α-quartz SiO2 (P3221)
functional: PBEsol+D3
total energy with respect to the P41212 structure: -22.05 meV per atom

carbon dioxide (P6422)
functional: PW91
total energy with respect to the P41212 structure: 249.8 meV per atom